Simulation summary

wurtzite gallium nitride (P6₃mc), oxygen–lithium complex (O_N–Li_Ga), charge 0, spin 1/2, about Cs symmetry, nucleus: Ga with 4 N at 1.93 to 1.95 Å, 1.94 Å from the atom with the most spin; HSE06 hybrid DFT; CQ(⁶⁹Ga): 12.1 MHz; electric field gradient asymmetry parameter: 0.10; Voronoi atomic spin population ρ: -0.004 electrons; atomic s spin population ρs (PAW sphere): -0.006 electrons; p-projected spin magnetization within the atom's PAW sphere: -0.010 electrons; d-projected spin magnetization within the atom's PAW sphere: 0.009 electrons
β-Ga2O3 (C2/m), Ca on Ga's site next to a vacancy of O, charge 0, spin 1/2, on the O site with 3 Ga at a mean 1.91 Å and the Ga site with 6 O at a mean 2.00 Å, about C1 symmetry, nucleus: Ga with 3 O at 1.83 to 1.86 Å, with the most spin; HSE06 hybrid DFT (remark: this charge is never the stable one); CQ(⁶⁹Ga): 22.8 MHz; electric field gradient asymmetry parameter: 0.26; Voronoi atomic spin population ρ: 0.476 electrons; atomic s spin population ρs (PAW sphere): 0.118 electrons; p-projected spin magnetization within the atom's PAW sphere: 0.126 electrons; d-projected spin magnetization within the atom's PAW sphere: 0.010 electrons